Calculated properties

Mg2In3GaO8 in R-3m was studied in SevenNet-l3i5 (machine-learned potential), where its transverse acoustic velocity vT in polycrystalline form equals 3.240 km/s and its θD^el equals 463.0 K.